Calculations on a $\mathrm{Au_{In}}$ center in GaInZnO$_4$ [R3m, no. 160] (modeled as ordered, uncharged defect) with DFT-PBEsol (remark: its small supercell probably lowers the symmetry) yield a separation between the gold atom and each of its 4 nearest oxygen atoms of 2.05 Å, a harmonic gold–oxygen stretch constant for the 4 closest oxygen atoms of 10.4 eV/Å², an interatomic distance r(Au–O) to the 5th closest O atom of 2.59 Å, a spring constant along the line from gold to the 5th closest oxygen atom of 1.2 eV/Å², an interatomic distance r(Au–O) to the 6th closest O atom of 2.63 Å and a spring constant along the line from gold to the 6th closest oxygen atom of 0.9 eV/Å².